DFT results

Formula	Symmetry	Case	Method	Remark	sum of As atomic spin populations [electrons]	sum of Ga atomic spin populations [electrons]	sum of H atomic spin populations [electrons]	sum of S atomic spin populations [electrons]
zinc-blende GaAs	F-43m	S on As's site next to interstitial H, charge +1, spin 1/2, about C3v symmetry	HSE06 hybrid DFT	this charge is never the stable one	0.19	0.24	0.24	0.33